## silanol-terminated SiO$_2$(101) in the α-cristobalite structure, α$_{OH}$ = 4.9 OH/nm² (single silanols only), reaction O-H* + SiMe(OMe)3 → O-SiMe(OMe)2* + MeOH (first ligand exchange), slab model with a 1.63 nm² lateral cell
r2SCAN+rVV10 results
remark: this method missed its lab check on barriers; a higher saddle may lie on the way
E$_a$ (relative to the adsorbed state): 1.13 eV
E$_{TS}$ − E(separated reactants): 0.05 eV
activation energy of the reverse reaction starting from the adsorbed products: 1.13 eV

## the reaction star-C4* → CCC* + C* on Si-terminated tetragonal MoSi2(112), star-C4: three bare carbon atoms around a fourth
harmonic transition-state theory on RPBE//rev-vdW-DF2 results
remark: the surface itself rearranges
log10 of the forward rate constant in s⁻¹ at 200 °C: 5.3
log10 of the forward rate constant in s⁻¹ at 300 °C: 6.8
log10 of the forward rate constant in s⁻¹ at 400 °C: 7.9
log10 of the reverse rate constant in s⁻¹ at 300 °C, per site at unit coverages: 2.5